Simulation summary

| Crystal | System | Theory | Remark | Result |
|---|---|---|---|---|
| gaseous CuClBr | name: bromochlorocopper | ωB97M-V//ωB97X-D3(BJ) | - | energy change on relaxation and rearrangement of the cation after vertical ionization -0.65 eV; ΔE_relax (anion, neutral geometry → anion geometry) -0.05 eV |
| gaseous AlCl3 | name: aluminium trichloride | ωB97M-V//ωB97X-D3(BJ) | - | energy of the relaxed cation relative to the cation at the neutral geometry -0.49 eV; ΔE_relax (anion, neutral geometry → anion geometry) -1.17 eV |
| gaseous MoF(NH2) | name: amidofluoromolybdenum | ωB97M-V//ωB97X-D3(BJ) | - | energy of the relaxed cation relative to the cation at the neutral geometry -0.28 eV |
| gaseous Co(CO)(NO) | name: carbonyl(nitrosyl)cobalt | ωB97M-V//ωB97X-D3(BJ) | spin-contaminated; not a one-electron transition, so may not be a spectrum's first strong band | energy of the relaxed cation relative to the cation at the neutral geometry -0.32 eV |
| gaseous VMe4 | name: tetramethylvanadium | ωB97M-V//ωB97X-D3(BJ) | - | energy of the relaxed cation relative to the cation at the neutral geometry -0.26 eV; ΔE_relax (anion, neutral geometry → anion geometry) -0.41 eV |
| gaseous Cu(OiPr) | name: isopropoxocopper | ωB97M-V//ωB97X-D3(BJ) | - | energy of the relaxed cation relative to the cation at the neutral geometry -0.16 eV; ΔE_relax (anion, neutral geometry → anion geometry) -0.06 eV |
| gaseous α-terpinene | name: 1-isopropyl-4-methyl-1,3-cyclohexadiene | ωB97M-V//ωB97X-D3(BJ) | - | energy of the relaxed cation relative to the cation at the neutral geometry -0.25 eV |
| gaseous MgHCl | name: chlorohydridomagnesium | ωB97M-V//ωB97X-D3(BJ) | - | energy of the relaxed cation relative to the cation at the neutral geometry -0.46 eV |
| gaseous Zr(OMe)3 | name: trimethoxozirconium | ωB97M-V//ωB97X-D3(BJ) | - | energy of the relaxed cation relative to the cation at the neutral geometry -0.25 eV; ΔE_relax (anion, neutral geometry → anion geometry) -0.02 eV |
| gaseous AsBr3 | name: arsenic tribromide | ωB97M-V//ωB97X-D3(BJ) | - | energy of the relaxed cation relative to the cation at the neutral geometry -0.37 eV; ΔE_relax (anion, neutral geometry → anion geometry) -1.34 eV |
| gaseous MoCp2H | name: bis(cyclopentadienyl)hydridomolybdenum | ωB97M-V//ωB97X-D3(BJ) | - | energy of the relaxed cation relative to the cation at the neutral geometry -0.18 eV; ΔE_relax (anion, neutral geometry → anion geometry) -0.03 eV |
| gaseous GaMe(nBu) | name: butyl(methyl)gallium | ωB97M-V//ωB97X-D3(BJ) | - | energy of the relaxed cation relative to the cation at the neutral geometry -1.17 eV; ΔE_relax (anion, neutral geometry → anion geometry) -0.46 eV |
| gaseous Si(OH)(OEt) | name: ethoxo(hydroxo)silicon | ωB97M-V//ωB97X-D3(BJ) | - | energy of the relaxed cation relative to the cation at the neutral geometry -0.63 eV |
| gaseous Al(EtCp)Me2 | name: (ethylcyclopentadienyl)dimethylaluminium | ωB97M-V//ωB97X-D3(BJ) | - | energy of the relaxed cation relative to the cation at the neutral geometry -0.31 eV |
| gaseous TiCp(OH)3 | name: (cyclopentadienyl)trihydroxotitanium | ωB97M-V//ωB97X-D3(BJ) | - | energy of the relaxed cation relative to the cation at the neutral geometry -0.76 eV |
| gaseous VMe | name: methylvanadium | ωB97M-V//ωB97X-D3(BJ) | a structure keeps a stray imaginary mode | energy of the relaxed cation relative to the cation at the neutral geometry -0.03 eV |
| gaseous SnH2(OH) | name: dihydrido(hydroxo)tin | ωB97M-V//ωB97X-D3(BJ) | - | energy of the relaxed cation relative to the cation at the neutral geometry -0.98 eV; ΔE_relax (anion, neutral geometry → anion geometry) -0.64 eV |
| gaseous ZrCp(OH)2 | name: (cyclopentadienyl)dihydroxozirconium | ωB97M-V//ωB97X-D3(BJ) | - | energy of the relaxed cation relative to the cation at the neutral geometry -0.10 eV |
| gaseous GeMe3F | name: fluorotrimethylgermane | ωB97M-V//ωB97X-D3(BJ) | - | energy of the relaxed cation relative to the cation at the neutral geometry -0.95 eV |
| gaseous Ru(CO)4(PH3) | name: tetracarbonyl(phosphine)ruthenium | ωB97M-V//ωB97X-D3(BJ) | - | energy of the relaxed cation relative to the cation at the neutral geometry -0.97 eV |
| gaseous VO(OH)3 | name: trihydroxooxovanadium | ωB97M-V//ωB97X-D3(BJ) | - | energy of the relaxed cation relative to the cation at the neutral geometry -0.45 eV; ΔE_relax (anion, neutral geometry → anion geometry) -0.95 eV |
| gaseous ZrCp(NMe2) | name: (cyclopentadienyl)(dimethylamido)zirconium | ωB97M-V//ωB97X-D3(BJ) | - | energy change on relaxation and rearrangement of the cation after vertical ionization -0.31 eV |
| gaseous SnEt2Cl2 | name: dichlorodiethyltin | ωB97M-V//ωB97X-D3(BJ) | - | energy of the relaxed cation relative to the cation at the neutral geometry -0.68 eV |
| gaseous Rh(C4H6) | name: (butadiene)rhodium | ωB97M-V//ωB97X-D3(BJ) | - | energy of the relaxed cation relative to the cation at the neutral geometry -0.26 eV |